hexagonal Pt3Re in #194
functional: MS1
formation energy: 0.01 eV atom⁻¹

tetragonal ordered Al0.2Sc0.8N in #87
functional: PET-MAD-S 1.6 (machine-learned potential)
formation energy: -2.01 eV atom⁻¹

rhombohedral Mg2NiO6Pd in #146
functional: GGA-PBEsol
formation energy: -1.48 eV atom⁻¹

tetragonal CoCu4Pt5 in #123
functional: GGA-PBEsol
formation energy: -0.11 eV atom⁻¹

tetragonal GeHfNi in #129
functional: RPA@r2SCAN
formation energy: -0.68 eV atom⁻¹

CoTi2Cu2 in P-3m1
functional: GGA-PBEsol
formation energy: 0.05 eV atom⁻¹

Hf3VS4Se4 in P-3m1
functional: r2SCAN+D3(BJ)
formation energy: -1.52 eV atom⁻¹

orthorhombic AgAu4Sn in #65
functional: SG4
formation energy: -0.08 eV atom⁻¹

trigonal B2F2O3Sn in #157
functional: SevenNet-0 (machine-learned potential)
formation energy: -2.38 eV atom⁻¹

WPd3Rh5 in Imm2
functional: r²SCAN
formation energy: -0.08 eV atom⁻¹

cubic GeNb7 in #200
functional: r²SCAN
formation energy: -0.18 eV atom⁻¹

AgAlHBr3 in P1
functional: HSE06
formation energy: -0.80 eV atom⁻¹

rhombohedral Ge12Pb3Si in #160
functional: SCAN
remark: doubtful: it includes the strain energy of another functional's geometry
formation energy: 0.16 eV atom⁻¹

NaNbSe2 in P-6m2
functional: r²SCAN
formation energy: -1.18 eV atom⁻¹

Zr4Pd4Cu4Ga2AlIn in I-42m
functional: PET-OMAD-S (machine-learned potential)
formation energy: -0.56 eV atom⁻¹

monoclinic CGe4Si7 in #6
functional: optB88-vdW
remark: doubtful: it includes the strain energy of another functional's geometry
formation energy: 0.19 eV atom⁻¹

orthorhombic MoS8Ti2V in #25
functional: rev-vdW-DF2
formation energy: -1.16 eV atom⁻¹

CaSn2Se3 in Immm
functional: PET-OMat-S (machine-learned potential)
formation energy: -0.94 eV atom⁻¹

cubic Cr4TaTi in #216
functional: LAK
remark: doubtful: it includes the strain energy of another functional's geometry
formation energy: 0.28 eV atom⁻¹

monoclinic C4H6S in #15
functional: HSE06+D3(BJ)
formation energy: 0.01 eV atom⁻¹

tetragonal LaN4Rb2Re in #82
functional: SevenNet-l3i5 (machine-learned potential)
remark: doubtful: it relaxed to a cell whose proportions differ from the given one's by over 8%
formation energy: -0.63 eV atom⁻¹

orthorhombic Na3PSe4 in #31
functional: HSE06
formation energy: -0.81 eV atom⁻¹

rhombohedral Al7As3P2Sb2 in #160
functional: PET-OMat-S (machine-learned potential)
formation energy: -0.38 eV atom⁻¹

monoclinic Ge3W2 in #12
functional: r²SCAN
formation energy: 0.28 eV atom⁻¹